We ran r2SCAN on F on Te's site next to a vacancy of Cd in zinc-blende CdTe [F-43m] (charge -1) and found that its average Bader charge of 2 Cd atoms 2.9 Å from the defect center is 0.81 e, its net atomic charge from Bader analysis for one Te atom 3.7 Å from the center of the defect is -0.53 e, its average Bader charge of 2 Te atoms 3.9 Å from the defect center is -0.52 e, its net atomic charge from Bader analysis for one Cd atom 3.9 Å from the center of the defect is 0.59 e, its average Bader charge of 4 Te atoms 4.5 Å from the defect center is -0.60 e and its average Bader charge of 2 Cd atoms 4.9 Å from the defect center is 0.58 e.